Within transition-state theory on rev-vdW-DF2//r²SCAN+rVV10, the reaction O-[C4H12NSi]* + HfCp(NMe2)3 → O-Hf(C5H5)(NMe2)2* + [C4H12NSi]NMe2 (HfCp(NMe2)3 = (cyclopentadienyl)tris(dimethylamido)hafnium) at a full inhibitor layer of bis(dimethylamino)dimethylsilane (bound by SiMe2(NMe2)2 + H* → SiC4H12N* + C2H7N; 2.1 per nm²), less one molecule per cell, on a-SiO2 slab with 4.1 surface OH per nm² (1.45 nm² slab cell, gas phase at 10 Pa) (remark: not checked against measurements; one patch of a glass that a learned potential made; the reference layer relaxed to a lower form; the slab has a lower form; with estimated vibrations) is found to have a common logarithm of the net per-site reaction rate in s⁻¹ at 150 °C, competition from other reactions ignored of -21.1, a common logarithm of the net per-site reaction rate in s⁻¹ at 250 °C, competition from other reactions ignored of -17.7 and a common logarithm of the net per-site reaction rate in s⁻¹ at 350 °C, competition from other reactions ignored of -15.3.
the transition state of the gas-phase reaction CoCp(CO) + SiH3OH → CoH(OSiH3)Cp(CO) (singlet path; second reactant: a molecular model of a lone silanol, in its smallest model; surface modeled: silica) was studied in ωB97X-D3(BJ), where its magnitude of the imaginary wavenumber equals 1205 cm-1 and its total Hirshfeld charge of the reactant 1 fragment equals 0.19 e.
the second transition state in the aqueous cleavage of the Si-O bond of Si(CH2SiH3)(OH)2-OSiH3 (a cluster model of a low-k film or a silane's monolayer) by water (3 further explicit waters, in pure water, associative path; at this point: Si-O breaks and H transfer) was studied in B3LYP-D4/C-PCM, where its r(Si–O_leaving) equals 1.896 angstrom and its magnitude of the imaginary wavenumber equals 224 cm-1.
Within GGA-PBEsol, a 2-atom platinum cluster on the bare (0001) face of β-Si3N4 (best structure from the search, no reaction with the substrate) (remark: the same calculation in r2SCAN+rVV10 missed its lab check; a cluster changed between flat and heaped in this method; the surface is metastable, as it has a lower form) is found to have a cluster binding energy per atom vs. separated adatoms on the surface (positive = bound) of 0.09 eV, a ΔE for detaching one adatom to infinite separation on the surface of 0.18 eV and an E_form per atom (vs. bulk metal) of 0.24 eV.
Pt2Al3 (space group P-3m1, trigonal) (no deviation from stoichiometry) was studied in PBEsol + transition-state theory with r²SCAN vibrations (remark: the same calculation in r2SCAN missed its lab check on diffusion in compounds; a lower path may exist), where its Arrhenius activation energy of the c-axis mass-transport diffusion coefficient of complete formula units (not a tracer coefficient) at 300 °C equals 4.31 eV, its log10[Df.u. (cm² s⁻¹)] for net mass transport, not tracer diffusion, at 100 °C, ∥ c equals -57.5, its log10[Df.u. (cm² s⁻¹)] for net mass transport, not tracer diffusion, at 300 °C, ∥ c equals -37.2 and its log10[Df.u. (cm² s⁻¹)] for net mass transport, not tracer diffusion, at 400 °C, ∥ c equals -31.6.
substitutional Mo at a lattice site 0.8 Å below the stepped Ru(10-15) surface was studied in BEEF-vdW on rescaled rev-vdW-DF2 geometries (remark: the same calculation in rev-vdW-DF2 missed its lab check on pure metals), where its formation energy of substitutional Mo on the Ru site (referenced to the elemental solids) equals -0.32 eV and its energy of the impurity at this site relative to the same kind of site 3.9 Å deep (negative means more stable here) equals 0.03 eV.
Within r²SCAN-D4//ωB97X-D3(BJ), the gas-phase ion-pair formation e⁻ + Sb(vinyl)Cl2 → Sb(vinyl)Cl⁺ + Cl⁻ + e⁻ (remark: not checked against measurements) is found to have a thermodynamic threshold (T = 0 K) of 7.59 eV.
N on O's site in cubic Y2O3 (space group Ia-3) (charge +2, spin 1/2, about C1 symmetry, nucleus: Y with 5 O at 2.20 to 2.27 Å and 1 N at 2.30 Å, 2.3 Å from the atom with the most spin) was studied in PBEsol on HSE06 geometries (remark: the isotropic part lacks core polarization), where its isotropic hyperfine constant a of yttrium-89 equals 4.61 MHz and its anisotropic ⁸⁹Y hyperfine parameter b (A∥ = a + 2b) equals 0.29 MHz.
Within RPBE ΔSCF on r²SCAN+rVV10 geometries, a C atom (bonded to 3 H and Si; C-Si 1.86 Å; one of 5 alike) of intact adsorbed SiMe3(NHSiMe3) on adsorbate-free Rh(111) (surface coverage 1.01 nm⁻²) (remark: not checked against measurements; at best metastable, as a reacted form is lower) is found to have a core-level C 1s binding-energy shift (relative to C bonded to 3 H and Si in gaseous SiMe3(NHSiMe3), after adding the adsorbate-free surface's work function) of -0.86 eV.
Within LAK on r²SCAN geometries, a Zn atom (bonded to 4 O; 2.36 Å from the defect) at interstitial H (charge -1; as a hydroxyl; nearest metals Zn at 2.4 Å, Zn at 2.4 Å, In at 2.6 Å, In at 2.7 Å and In at 2.9 Å) in a-InGaZnO (In:Ga:Zn = 3:1:2) (remark: such values missed their lab check; a learned potential made the glass; the structure isn't a minimum in HSE06; it may ionize in a larger cell; metals trap two of the electrons, and in HSE06 such forms are almost never as stable as charge +1; includes a lasting rearrangement of the glass) is found to have a QCC C_Q for Zn-67 of -16.0 MHz.
Within scalar-relativistic r²SCAN, an isolated neutral Al–Cl atom pair (lowest-lying state found, classical elastic scattering, repulsive part of the interaction, vs. relative kinetic energy) (remark: not checked against measurements) is found to have a diffusion cross-section Q⁽¹⁾ at E = 100 eV of 3.03 Å², a diffusion cross-section Q⁽¹⁾ at E = 300 eV of 1.58 Å², a diffusion cross-section Q⁽¹⁾ at E = 1000 eV of 0.717 Å² and a diffusion cross-section Q⁽¹⁾ at E = 3000 eV of 0.293 Å².
Within HSE06-D3//r²SCAN+rVV10, TaCl5 adsorbed on Ge(100)-(2×1), with one Cl on each dimer atom (coverage 0.78 per nm², intact) (remark: not checked against measurements) is found to have an electronic adsorption energy ΔE_ads, exothermic negative of -0.52 eV.
Within r²SCAN, an In atom (bonded to 6 O; 3.54 Å from the defect) at an O vacancy holding one H (charge +1; as H on metal; the missing O was bonded to 3 In and 1 Ga; nearest metals Ga at 1.9 Å, In at 2.2 Å, In at 2.4 Å, In at 2.6 Å and Zn at 3.3 Å) in low-density amorphous InGaZnO4 (5.53 g/cm³) (remark: not checked against measurements; a learned potential made the glass; includes a lasting rearrangement of the glass; without the cell's charged background, about 0.2 eV higher per unit of positive charge; with the core hole its sign may differ) is found to have an initial-state indium 1s core-electron binding energy minus its mean value in the film without defects of 0.04 eV and a change in the atom's initial-state In 1s binding energy on introducing the defect of 0.15 eV.
Within optB88-vdW//r²SCAN+rVV10, the reaction nPrCOOH → C4H7O* + O* + H* (in which further bonds part too; nPrCOOH = butanoic acid) on bare Mo(110) (1.12 nm² cell) (remark: not checked against measurements; other bonds change too) is found to have an E(adsorbed products) − E(separated reactants) of -4.25 eV.
the SiH3N(CH3)2 + SiHCl3 → CH3N(CH3)SiH2SiCl3 + H2 silylation transition state in the gas phase (via the spin-singlet route) was studied in ωB97X-D3(BJ), where its Si-H distance (shorter breaking bond) equals 1.70 Å, its Si-H Mayer bond order (shorter breaking bond) equals 0.47, its Si-H distance (longer breaking bond) equals 1.85 Å, its Si-H Mayer bond order (longer breaking bond) equals 0.33, its forming Si-Si bond distance equals 2.54 angstrom and its Mayer bond index of the incipient Si–Si bond equals 0.61.
Within r²SCAN ΔSCF on r²SCAN+rVV10 geometries, a Si atom (bonded to 2 H and N, and to 2 W of the surface; one of 2 alike) of intact adsorbed trisilylamine on adsorbate-free W(110) (surface coverage 0.88 nm⁻²) (remark: its lab check passed, but had no case like this; partly dissociated, with a bond stretched by over 18%; at best metastable, as a reacted form is lower) is found to have a BE(Si 2p3/2) relative to the Fermi edge with single-line experimental calibration of 100.60 eV.
Within B2GP-PLYP-D3(BJ)//ωB97X-D3(BJ), dissociative electron attachment to gas-phase Ge(O)H yielding O⁻ and GeH (remark: not checked against measurements) is found to have a thermodynamic threshold (T = 0 K) of 3.09 eV.
near-interfacial oxygen vacancy in the SiO2/Si(111) system (within a-SiO2, 1.0 Å beyond interface 2, first shell of 2 Si) was studied in HSE (remark: one site in one model; shallow levels aren't counted), where its stable charge state throughout the Si band gap equals 0.00 e.
Within PBE0-D3(BJ)//ωB97X-D3(BJ), neutral loss of OH on electron ionization of gaseous SiF2(OH)2 (products: SiF2(OH)⁺ + OH + 2 e⁻) (remark: not checked against measurements) is found to have a thermodynamic threshold (T = 0 K) of 14.02 eV.
TeOF3⁻ formation by electron attachment to gas-phase TeOF4 with loss of a neutral fluorine atom was studied in CCSD(T)//ωB97X-D3(BJ) (remark: not checked against measurements), where its thermodynamic threshold (T = 0 K) equals -1.29 eV.
Within HSE, a C–vacancy defect pair (C(O)–V(O)) in hafnium oxide (space group Pca21, orthorhombic) (lowest-energy configuration for each charge state) (remark: not checked against measurements) is found to have a V_rel (q = -2, EF = VBM) of 5.8 Å^3, a charge-state -2 relaxation volume, Fermi level pinned to the conduction band edge of 3.0 Å^3, a strain derivative of the defect formation energy, dE_f/dε, for biaxial tension in the (001) plane, q = -2, EF at the VBM of -137 meV/% and a first derivative of the defect formation energy with respect to tensile strain, [100] uniaxial stress, q = -2, Fermi level pinned at the top of the valence band of 3 meV/%.
hydrogen at an interstitial site near the interface of nitrided SiO2 with the polar basal faces of 4H-SiC (4.9 Å into the 4H-SiC from interface 1, the Si face, (0001), of 4H-SiC against nitrided SiO2, bonded to 1 C + 1 Si at charge +1, bonded to 4 Si at charge -1, Fermi level at the VBM of 4H-SiC, against H2 molecules) was studied in HSE (remark: one site in one model; its depth differs with its charge; not checked against measurements), where its formation energy, charge state -1 equals 4.18 eV.
Within HSE06-D3//r²SCAN+rVV10, H2 on the clean wurtzite ZnO(10-10) surface (molecular adsorption, coverage 0.75 nm⁻²) is found to have an electronic adsorption energy ΔE_ads, exothermic negative of -0.20 eV.
Within ωB97M-V//ωB97X-D3(BJ), a ligand-exchange intermediate for Rh(CH2CHCH2)(CO)2(g) + AlH3(g) → RhH(CO)2(g) + AlH2(CH2CHCH2)(g) (2S+1 = 1, both reactant-side and product-side bonds present) (remark: not checked against measurements) is found to have an enthalpy change from the free reactants at 298 K of -73.0 kJ/mol.